Simulation summary

Task: estimate the rev-vdW-DF2 result for the reaction RhCp(CO)2* + O* → Rh(cyclo[CCHCHCHCH])(CO)2* + OH* on Rh(211) (remark: this method missed its lab check; a bond is so stretched that an adsorbate may be little more than its pieces; the barrier may be far too high, as the path may not begin at the reactant's lowest pose).
Answer: barrier height from the separately adsorbed reactants 1.53 eV

Task: estimate the r²SCAN+rVV10 result for polar orthorhombic (Pca21) ZrO2 with Ba on 3.12% of the cation sites and compensating vacancies on 1.56% of the O sites ((001) film at 0% biaxial strain, one quasi-random Zr31BaO63 cell) (remark: not checked against measurements).
Answer: a-axis length 5.291 Å, unit-cell dimension along the b axis 5.062 Å and lattice parameter c 5.110 Å

Q: What does scalar-relativistic PBE0 give for an isolated Sr⁰–Re⁰ atom pair (pair energy minus the sum of the isolated-atom energies, lowest state found) (remark: not checked against measurements)?
A: The interaction potential at an internuclear distance of 0.8 Å is 597.0 eV, the interaction potential at an internuclear distance of 0.9 Å is 366.6 eV and the interaction potential at an internuclear distance of 1 Å is 228.1 eV.

Task: estimate the harmonic transition-state theory on optB88-vdW//rev-vdW-DF2 result for the reaction Al(CH3CH(CH2)CH3)2* + RuCl4* → Al(CH3CH(CH2)CH3)2Cl* + RuCl3* on Al-terminated RuAl(100) (remark: the same calculation in rev-vdW-DF2 missed its lab check on barriers; the barrier may be too low, as DFT didn't follow the whole path).
Answer: base-10 logarithm of the per-site forward rate constant in s⁻¹ at 200 °C and unit coverages 11.0, base-10 logarithm of the per-site forward rate constant in s⁻¹ at 300 °C and unit coverages 11.2 and base-10 logarithm of the per-site forward rate constant in s⁻¹ at 400 °C and unit coverages 11.4

Task: estimate the rev-vdW-DF2 result for the band of the wag of SiH2 bonded to Si (mixed with the wag of H bonded to two Si; one mode per cell) at the reacting site after the step Si2H6(g) → Si2H5* + H* (at the two atoms of one dimer (bare Si and bare Si)) on clean Si0.75Ge0.25(001)-2×1 (2.4 nm² surface cell) (remark: the product may have lower forms).
Answer: harmonic wavenumber 787 cm-1

Q: What does HSE06 on r²SCAN geometries give for slip by 1/6[11-2] on the (111) plane in zinc sulphide (F-43m, cubic) (glide-set plane) (remark: not checked against measurements)?
A: The unstable stacking fault energy γ_usf with relaxation only normal to the slip plane is 769 mJ/m² and the generalised stacking fault energy at complete slip, with relaxation restricted to the normal direction is 4.8 mJ/m².

Task: estimate the rev-vdW-DF2 result for AlH(CH3)2I/γ-TiAl(110) (Al-terminated) (remark: an adsorbate has partly split; some starts fell apart, so it may be short-lived).
Answer: net Bader charge of the adsorbate -1.77 e, ΔΦ (after minus before adsorption) at one adsorbate per 1.37 nm² -0.26 eV and harmonic ν_max of the adsorbate 3006 cm-1

Q: What does optB88-vdW//r²SCAN+rVV10 give for bis(cyclopentadienyl)dihydridomolybdenum adsorbed on a full inhibitor layer of acetic acid (bound by AcOH → C2H3O2* + ½ H2; 7.4 per nm²), less one molecule per cell, on bare W(110) (1.48 nm² cell) (remark: not checked against measurements)?
A: The energy of molecular adsorption, with negative values meaning bound is -0.56 eV.

Q: What does HISS give for Li substituting for Hf in monoclinic hafnia (P21/c, monoclinic) (overall spin moment 3 μB when the defect charge is +2, 2 μB when it is +1) (remark: the same atoms are lower as another defect; the spin is unsure; the host itself traps this carrier about as well; this method missed its lab check)?
A: The (2+/+) level relative to the valence band maximum is 0.75 eV and the (2+/+) level's depth below the conduction band minimum is 5.82 eV.

Task: estimate the DD-PBE0 on HSE06 geometries result for Cr substituting for In in bixbyite indium(III) oxide (Ia-3, cubic) (spin-1 defect with charge +1, at the indium site surrounded by 6 oxygen atoms at an average of 2.19 Å, symmetry close to C2).
Answer: combined contribution of all chromium atoms to the net spin magnetisation 2.06 electrons, combined contribution of all indium atoms to the net spin magnetisation 0.03 electrons and combined contribution of all oxygen atoms to the net spin magnetisation -0.09 electrons

Task: estimate the r²SCAN-D4//ωB97X-D3(BJ) result for the gas-phase dissociative ionization e⁻ + RuH(PF3) → RuH + PF3⁺ + 2 e⁻ (remark: not checked against measurements).
Answer: reaction threshold energy from thermochemistry at 0 K 13.28 eV

Task: estimate the transition-state theory on optB88-vdW//r²SCAN+rVV10 result for the reaction [C5H14NSi]* + Ru(EtCp)2 → EtCp* + [C5H14NSi]Ru(EtCp)* (Ru(EtCp)2 = bis(ethylcyclopentadienyl)ruthenium) at a full inhibitor layer of (dimethylamino)trimethylsilane (bound by SiMe3(NMe2) → SiC5H14N* + ½ H2; 2.0 per nm²) on Co(0001) (clean surface) (A = 1.47 nm², P = 10 Pa) (remark: not checked against measurements; a structure isn't fully relaxed; from a constrained structure, not a true saddle; with estimated vibrations).
Answer: log k (base 10, k in s⁻¹) for the surface reaction from the adsorbed state at 250 °C -13.4

Task: estimate the scalar-relativistic r²SCAN result for an isolated pair of neutral Ne and Si atoms (lowest electronic state found, the interaction energy over the bare nuclei's repulsion) (remark: not checked against measurements).
Answer: V(r)/[Z₁Z₂e²/(4πε₀r)] at a separation of 0.8 Å 0.0342, V(r)/[Z₁Z₂e²/(4πε₀r)] at a separation of 0.9 Å 0.0225, V(r)/[Z₁Z₂e²/(4πε₀r)] at a separation of 1 Å 0.0149, V(r)/[Z₁Z₂e²/(4πε₀r)] at a separation of 1.1 Å 0.0101, V(r)/[Z₁Z₂e²/(4πε₀r)] at a separation of 1.2 Å 0.00689 and V(r)/[Z₁Z₂e²/(4πε₀r)] at a separation of 1.3 Å 0.00482

Task: estimate the r²SCAN+rVV10//rev-vdW-DF2 result for HCl* → Cl* + H* on Mo(321) (remark: not checked against measurements).
Answer: ΔE_r (each adsorbed species calculated separately) -3.00 eV

Q: What does HISS give for hydrogen interstitial near the heterointerface of an amorphous Al2O3 film on amorphous InGaZn4O7 (1.7 Å from interface 2 in a-InGaZn4O7, bonded to 1 O for q = +1 and to 2 Zn for q = -1, E_F at the VBM of a-InGaZn4O7, relative to H2 molecules) (remark: one site in one model; not checked against measurements)?
A: The ΔH_f (q = 0) is 2.49 eV and the ΔH_f (q = -1) is 4.50 eV.

Q: What does r²SCAN-D4//ωB97X-D3(BJ) give for the gas-phase dissociative ionization e⁻ + CH2OMe → HCHO + CH3⁺ + 2 e⁻ (parent molecule: methoxymethyl radical) (remark: not checked against measurements)?
A: The reaction threshold energy from thermochemistry at 0 K is 10.56 eV.

Q: What does r²SCAN give for an excess Ni atom in non-crystalline Si3N4 (total cell charge 0, mean over cells of the lowest-energy site) (remark: a learned potential made the glass; the guest binds to a flaw of the glass in some cells)?
A: The QTAIM charge of Ni is 0.23 e and the total spin magnetic moment is 0.5 μB.

Q: What does PBEsol on r²SCAN geometries give for Na impurity in tantalum metal (Im-3m, cubic) (remark: the same calculation in r2SCAN missed its lab check on differences between solutes)?
A: The equilibrium vacancy-mechanism diffusion activation energy Q, measured from its lowest-energy site is 3.54 eV.

Task: estimate the HSE06 result for O vacancy with added N near the amorphous Al2O3/amorphous InGa3Zn2O8 interface (0.4 Å deep in a-Al2O3, measured from interface 2) (remark: one site in one model).
Answer: M_tot (spin) for charge state +1 0.00 μB, shortest interatomic distance from the N atom to a bonded neighbour, O, charge state +1 1.49 Å and IAO partial charge on N (charge state +1) -0.65 e

Task: estimate the HISS result for a vacancy of Si next to interstitial O in diamond cubic Si (Fd-3m) (net spin 1 μB at charge +1 and 0 μB at charge 0) (remark: a lower electronic state was found; such values missed their lab check).
Answer: classical (Franck-Condon) emission energy for radiative electron capture at charge +1 0.70 eV and vertical excitation energy from the VBM to the defect level, initial charge state +1 0.72 eV

Q: What does PBEsol + transition-state theory with r²SCAN vibrations give for the Si vacancy in calcium monosilicide (Cmcm, orthorhombic) (remark: the same calculation in r2SCAN missed its lab check on diffusion in compounds; a lower path may exist)?
A: The lg D of the migrating defect in the [010] direction (b axis), D in cm² s⁻¹, 300 °C is -29.5.

Task: estimate the CCSD(T)//ωB97X-D3(BJ) result for the gas-phase ion-pair formation e⁻ + GeCl2(NCMe) → GeCl2⁻ + MeCN⁺ + e⁻ (NCMe: acetonitrile) (remark: not checked against measurements).
Answer: reaction threshold energy from thermochemistry at 0 K 11.16 eV

Q: What does ωB97M-V//r²SCAN+rVV10 with a CCSD(T) cluster correction give for the reaction N-H* + SiH2Cl2 → N-SiH2Cl* + HCl (first ligand exchange) on β-Si3N4(0001), surface coverage 6.0 NH2 nm⁻² and 6.0 NH nm⁻² (1.50 nm² supercell) (remark: not checked against measurements)?
A: The adsorption energy before reaction (negative if bound) is -0.49 eV, the energy change on going from the separated reactants to the separated products is -0.04 eV, the energy change from separated reactants to products still adsorbed on the surface is -0.60 eV and the desorption energy E_des (gaseous product) is 0.56 eV.

Task: estimate the HSE06 result for substitutional N at the O site in a-InGaZnO with In:Ga:Zn = 5:1:6 (O site with bond lengths of 2.02, 2.03 Å (O–Zn) and 2.17, 2.19 Å (O–In) before defect formation, ε_F at the CBM, μ = ½E(N2) and ½E(O2)) (remark: a learned potential made the glass; not checked against measurements, and a related check on crystals missed; a single hole may be bound too weakly; one site in one model).
Answer: charged-state formation energy (q = 0) 4.71 eV

Q: What does rev-vdW-DF2 give for rutile palladium dioxide (remark: has imaginary modes; open d shells are described poorly without a U)?
A: The top of the phonon spectrum, neglecting LO/TO splitting is 686 cm-1, the zero-point energy is 0.064 eV per atom and the molar vibrational entropy at 298 K (per mole of formula units) is 77.0 J/(mol K).

Task: estimate the scalar-relativistic CCSD(T) result for an isolated C⁰–Cu⁰ atom pair (lowest-lying state found, central collision (b = 0), energy in the centre-of-mass frame) (remark: not checked against measurements).
Answer: internuclear separation at closest approach for E = 1000 eV 0.3472 Å and internuclear separation at closest approach for E = 3000 eV 0.2144 Å

Task: estimate the PBE0-D3(BJ) on r²SCAN+rVV10 geometries result for one He atom in SiO2 glass (most stable site in a single supercell, center 3.03 Å from the nearest unperturbed host atom, shortest guest–host distance d(He–O) = 3.04 Å) (remark: not checked against measurements; a learned potential made the glass).
Answer: gas insertion energy E_ins (w.r.t. the free gas, negative for binding) -0.05 eV

Q: What does DD-RSH-CAM give for As substituting for Ca in alpha-calcium fluoride (remark: a charge may not be stable)?
A: The full width at half maximum of the emission band at 300 K for hole capture at charge 0 is 1.03 eV.

Q: What does r²SCAN+rVV10 give for the reaction B-O + NH3 → B-NH2 + H-O of one molecule with one B-O bond in borosilicate glass with four B to 15 Si (modelled as Si30B8O72) (at one 1.37 Å bond picked for a low product, with the attacked B bonded to 3 O, and the leaving O to 2 B at an angle of 130° to the bond, in the product) (remark: the glass is a bond-switching model)?
A: The B–O distance (attacked atom to leaving atom) is 4.04 Å, the distance between the attacked B and the N of the molecule is 1.41 Å, the distance between the attacking molecule's nitrogen and the transferring hydrogen is 3.23 Å and the d(O_leaving–H_transferred) is 0.97 Å.

Q: What does ωB97X-D3(BJ) give for gaseous C5Me5H⁺ (doublet, cation of: pentamethylcyclopentadiene)?
A: The shortest carbon–hydrogen bond length is 1.097 Å, the maximum C–H bond length is 1.108 Å, the shortest C–C bond length is 1.404 Å and the longest C–C bond distance is 1.537 Å.

Q: What does HSE06 (partly with r²SCAN force constants) + T-matrix give for Pd on C's site in C (Fd-3m) (charge +2) (remark: not checked against measurements; from a small supercell, whose images affect the defect strongly)?
A: The frequency of resonant phonon scattering is 5.5 THz.

Q: What does HSE06 give for Mg on Ga's site next to interstitial F in wurtzite GaN (P63mc) (in its lowest form at each charge) (remark: not checked against measurements)?
A: The defect relaxation volume in charge state -2 at E_F = E_VBM is 11.7 Å3, the relaxation volume in charge state -2 with the Fermi level at the conduction band minimum is -0.5 Å3, the ∂E^f/∂ε_biax, (001) plane, tensile ε > 0, q = -2, E_F = VBM is -175 meV/%, the minimum ∂E_form/∂ε over orientations, uniaxial tension along [100] with lateral relaxation, charge state -2, Fermi level at E_v is -65 meV/% and the formation energy change per unit tensile strain under [100] uniaxial stress, highest value over orientations, q = -2, E_F at the valence band maximum is -57 meV/%.